Simulation summary

Q: What does r²SCAN+rVV10 give for NaMn2SbTe (P1)?
A: The density is 4.73 g/cm³, the energy above competing phases is 52 meV/atom and the cohesive energy is 3.18 eV/atom.

Task: estimate the r2SCAN result for Ta3Si5P (C2, no. 5).
Answer: density 9.22 g/cm³, energy above competing phases 83 meV/atom, cohesive energy 6.07 eV/atom and states at Fermi level 0.24 per eV per atom

Q: What does r2SCAN give for NaMnTe2 (Pc)?
A: The energy of formation is -0.6 eV/atom.

Q: What does r²SCAN+rVV10 give for ZrVCrGa (F-43m, no. 216)?
A: The density is 6.76 g/cm³, the energy above competing phases is 59 meV/atom and the cohesive energy is 4.73 eV/atom.

Q: What does r2SCAN give for RbMoO3 (Pm-3m, no. 221)?
A: The energy of formation is -2.1 eV/atom.

Q: What does r2SCAN give for NbS2Cl2 (C2/m, no. 12)?
A: The energy of formation is -1.2 eV/atom.

Task: estimate the PBE result for CsLi4Cl5 (F-43m, no. 216).
Answer: density 2.17 g/cm³, energy above competing phases 105 meV/atom and cohesive energy 3.23 eV/atom

Task: estimate the r2SCAN result for Ca2BiVO6 (Cmc2_1, no. 36).
Answer: shear modulus 31.6 GPa and Young's modulus 82 GPa

Q: What does HSE06 give for Cu5Be2I9 (P1)?
A: The computed band gap is 3.6 eV.

Task: estimate the r2SCAN result for As2I4 (P-1, no. 2).
Answer: volume 42 Å³/atom

Task: estimate the PBE result for beta-PbTeO3.
Answer: energy of formation -1.1 eV/atom

Task: estimate the HSE06 result for LiGaSe2 (P3_121, no. 152).
Answer: computed band gap 2.8 eV
Experiment gives LiGaSe2 (Pna21) a band gap of 3.65 eV (single crystal, 298 K).